Calculated properties

According to r²SCAN+rVV10, the etch step (*Si)2(*SiH)Si• + BCl3(g) → (*Si)2(*SiH)SiCl + BCl2(g) (the dangling bond taking Cl from BCl3) on Si(100)-(2×1), with one H on each dimer atom (1.18 nm² cell) (remark: its k-points omit Γ, so the gap may be too wide) has a vacuum-referenced energy of the slab's lowest unoccupied state after reaction and desorption of any volatile product of -3.78 eV. According to r²SCAN+rVV10, the reaction Zn(C2H5)2(g) + H* → ZnC2H5* + C2H6(g) (exchange with a surface group; the molecule's C atom bonds to the surface group's H atom, and the rest of the molecule stays on the surface) at a surface P atom on H-covered GaP(001)-2×2 (one H on each dimer, 1.18 nm² cell) (remark: its k-points omit Γ, so the gap may be too wide) has a vacuum-referenced LUMO level of the slab after the step and desorption of any gaseous product of -2.96 eV. At the HSE06-D3(BJ)//r²SCAN+rVV10 level, the reaction O-H* + SnMe(NMe2)3 → O-Sn(NMe2)3* + CH4 (first ligand exchange) on (101)-oriented alpha-cristobalite SiO2 with a silanol number of 4.9 OH/nm2 (all single silanols) (simulation cell of area 1.63 nm²) shows a vacuum-referenced LUMO level of the slab after the step and desorption of any gaseous product of -1.15 eV. At the HSE06-D3(BJ)//r²SCAN+rVV10 level, the reaction N-H* + PO(OMe)3 → N-PO(OMe)2* + MeOH (first ligand exchange) on β-Si3N4(0001) with 6.0 NH2 and 6.0 NH per nm² (1.50 nm² cell) shows a vacuum-referenced LUMO level of the slab after the step and desorption of any gaseous product of -0.62 eV. At the r²SCAN+rVV10 level, the etch step (*Ge)GeBr3 + H2O(g) → *GeH + GeBr3(OH)(g) (H2O breaking the last Ge-Ge back bond) on H/Ge(111) at a coverage of one H on every top-layer Ge atom (in-plane cell area of 1.25 nm²) (remark: its k-points omit Γ, so the gap may be too wide) shows a vacuum-referenced energy of the slab's lowest unoccupied state after reaction and desorption of any volatile product of -3.20 eV. At the r²SCAN+rVV10 level, the reaction CH3(g) + H* → CH4(g) (abstraction by a radical) at a surface N atom on AlN(000-1) under H coverage (3/4 of top-layer atoms capped by H, 1.00 nm² supercell) (remark: its k-points omit Γ, so the gap may be too wide) shows a vacuum-referenced LUMO level of the slab after the step and desorption of any gaseous product of -3.88 eV. According to HSE06-D3(BJ)//r²SCAN+rVV10, the etch step (*Ge)2(*SiH)Ge• + CH3F(g) → (*Ge)2(*SiH)GeF + CH3(g) (the dangling bond taking F from CH3F) on H-terminated Si0.5Ge0.5(100)-(2×1) with one H per dimer atom (in-plane cell area of 1.22 nm²) (remark: its k-points omit Γ, so the gap may be too wide; one random arrangement of the alloy) has a vacuum-referenced energy of the slab's lowest unoccupied state after reaction and desorption of any volatile product of -3.56 eV. At the HSE06-D3(BJ)//r²SCAN+rVV10 level, the etch step *SnF2 + *O + HF(g) + HF(g) → *SnF2-F + *O-H + HF(g) (HF splitting its H-F bond over SnF2 and O, with a second HF as the proton's relay) on fluorinated rutile SnO2(110), with 4.7 terminal F and 4.7 bridging F per nm² (at a site with one Sn that starts bonded to O at 2.02, O at 2.02, O at 2.03, O at 2.03, F at 2.08 and F at 2.08 Å, 1.29 nm² cell) (remark: sensitive to the slab's thickness) shows a vacuum-referenced energy of the slab's lowest unoccupied state after reaction and desorption of any volatile product of -7.84 eV.